Simulation summary

Formula, Case, Method, Remark, Result
the reaction Ru(Me-amd)2(CO)2* + H* → Ru(Me-amd)(CO)2* + HMe-amd* on Ru(0001) precovered with 10.1 H per nm², "1.59 nm² cell, HMe-amd: N,N'-dimethylacetamidine, Me-amd: N,N'-dimethylacetamidinate", harmonic transition-state theory on r2SCAN+rVV10//rev-vdW-DF2, "the same calculation in rev-vdW-DF2 missed its lab check on clean surfaces' barriers; the search may have missed a lower arrangement of the layer; the barrier may be too low, as DFT didn't follow the whole path; DFT didn't follow the whole path; may be too fast, as any rise to the separated fragments isn't counted", "log10 of the forward rate constant in s⁻¹ (200 °C, per site at unit coverages) 2.8; log10 of the forward rate constant in s⁻¹ (300 °C, per site at unit coverages) 4.6; log10 of the forward rate constant in s⁻¹ (400 °C, per site at unit coverages) 5.8"
the reaction CH2CHC* → CHCHC* + H* on Mo(321), -, harmonic transition-state theory on RPBE//rev-vdW-DF2, -, "log10 of the forward rate constant in s⁻¹ (200 °C) 7.7; log10 of the forward rate constant in s⁻¹ (300 °C) 8.6; log10 of the forward rate constant in s⁻¹ (400 °C) 9.3; log10 of the backward rate constant in s⁻¹ (300 °C, per site at unit coverages) 4.1"